{"compound": "orthorhombic BeSiN2", "space_group": "Pna21", "method": "diffusion Monte Carlo on cohesion (with LDA's fixed nodes)", "diffusion Monte Carlo cohesive energy [eV/atom]": 5.86}
{"compound": "MnAs", "space_group": "F-43m, No. 216", "system": "double counting: fixed, kelvin: 600", "method": "PBEsol+DMFT at 600 K with a fixed double counting", "DMFT magnetic-ion character of the band-edge states (lesser of the two edge values, 0 if there is no gap or a broad band defines it) [%]": 0.0, "mean long-time local moment on manganese in dynamical mean-field theory [μ_B]": 3.6}